DFT results

TiO (P-62m)
functional: DFT-LDA
formation energy: -3.04 eV/atom
measured: TiO (phase not stated): formation enthalpy = -124.15 kcal/mol (298 K)

PbNdV2O5 (#123)
functional: DFT (PBEsol)
volume: 11.9 Å³/atom

Sr2PdWO6 (Fm-3m)
functional: r2SCAN meta-GGA
density of states within about 0.2 eV of the Fermi level: 0.304 states/eV per atom

Cd2ZnS2Se (Imm2), -0.8% biaxial strain in the (010) plane
functional: DFT (PBE)
remark: without LO-TO splitting
highest zone-center phonon: 284 cm-1

zinc-blende ZnS, -1.5% (110) biaxial strain
functional: HSE06@PBE
calculated band gap: 3.41 eV
measured: unstrained ZnS (zincblende, F-43m): band gap = 3.66 eV (300 K, direct)

CdHgCl2Br2 (#11), P21/m site ordering, fraction of unlike pairs = 0%
functional: PBE+D3(BJ)
volume: 27.7 Å³/atom

ScPbPBr2 (#187), at 1.5 gigapascals
functional: rVV10
lowest optical phonon at the zone centre (negative if imaginary): -112.4 cm⁻¹

ordered Zr0.25Ti0.75N (#65), -1.6% (001) biaxial strain
functional: r2SCAN meta-GGA
density of states within about 0.2 eV of the Fermi level: 0.391 states/eV per atom
energy relative to the unstrained cell: 9.878 meV/atom
mean in-plane stress, positive in tension: -9.703 GPa